crystal, symmetry, method, result
orthorhombic TiV5Cr6, Immm, DFT-r2SCAN, DOS at the Fermi level 0.99 per eV per atom
Co3AuSb12, R-3, r2SCAN+rVV10, principal EFG component V_zz at the Co site -1.81 ×10²¹ V/m²; Co quadrupolar asymmetry parameter η_Q 0.94; Co quadrupolar coupling magnitude 18.4 MHz; highest pure quadrupole resonance frequency of cobalt 3.57 MHz
monoclinic Sc3Pd2Ga4, C2/m, DFT-r2SCAN, C_abs/V of a small sphere in water (400–700 nm) 18 μm²/μm³; C_abs/V of a small sphere in water (700–1350 nm) 5.2 μm²/μm³
monoclinic TlHP2O7, P2_1/c, DFT-r2SCAN, K/G 2.35; longitudinal wave velocity 4.44 km s⁻¹; transverse sound velocity 2.32 km s⁻¹; mean sound speed 2.59 km s⁻¹; Debye temperature 329 K; theoretical minimum κ_L 0.92 W m-1 K-1